Computed values

compound  symmetry  case  functional  theoretical band gap [eV]  expt.
gray As  R-3m  -  vdW-DF-C09  0.00  As (amorphous): band gap = 1.18 eV (300 K)
ordered In0.5Al0.5O  #166  -  r²SCAN  0.00  -
cadmium diiodide  -  2D form, +1% in-plane biaxial strain  PBEsol  2.50  -
NaSbBr2Cl2  Pm  +1% biaxial strain in the (100) plane  PBE0@PBE  3.20  -
CsSr2AsCl2  P-6m2  -  GW (G0W0@PBE)  1.07  -
NaLiSn4As4  P2/m  +0.8% biaxial strain in the (001) plane  PBE  0.00  -
GeBiSbTe4  #166  under 8 GPa  LDA  0.00  GeBiSbTe4 (trigonal, R-3m) at ambient pressure: band gap = 0.2 eV
Mo5W  #12  (100) plane strained biaxially by +1%  PBEsol  0.00  -
ScAlN2  P4/mmm  -0.8% biaxial strain in the (110) plane  HSE03  1.57  -
AuRbO2  #63  (001) plane strained biaxially by +2.4%  PBEsol  1.55  -
Al2InAs3  #156  -  PBE0@PBE  2.40  -
Te3MoO12  #148  (0001) plane strained biaxially by -0.5%  HSE06@PBE  3.28  -
AgTaO3  R-3c  +3% uniaxial strain along [1-100]  HSE06@PBE  3.74  -
Al2Cu3Rh3  #166  -  revPBE  0.00  -
yttrium monoaluminate  #167  (0001) plane strained biaxially by +1.5%  PBE0@PBE  7.58  -
ordered Ga0.5Al0.5N  #156  under uniaxial strain of +3% in the [0001] direction, other dimensions fixed  PBE0  4.56  -